monoclinic (P21/c) HfO2 with Sr on 3.12% of the cation sites and compensating vacancies on 1.56% of the O sites (clamped to the polar phase's (111) plane at +1% biaxial strain, in its own lowest orientation, one quasi-random Hf31SrO63 cell) was studied in r2SCAN+rVV10, where its unit-cell volume per cation site equals 32.97 Å3 and its average in-plane stress (positive = tensile, negative = compressive) equals -5.5 GPa.

Within B2GP-PLYP-D3(BJ)//ωB97X-D3(BJ), gas-phase CrO<sub>2</sub>Br<sub>2</sub> fragmenting into CrOBr<sub>2</sub> and atomic oxygen (remark: not checked against measurements; the double hybrid and the other functionals disagree; spin-contaminated) is found to have a ΔE<sub>diss</sub>(0 K) of 6.06 eV.